Calculated properties

- the first intermediate in the aqueous cleavage of the Si-H bond of Si(BH3⁻)(SiH3)(OH)-H (a cluster model of silicon with boron) by OH⁻, 3 further explicit waters, etchant at 1 mol/L, associative path; at this point: adduct: B3LYP-D4/C-PCM (remark: continuum solvation is poor at so high a charge) length of the Si–H bond to the leaving group 1.499 angstrom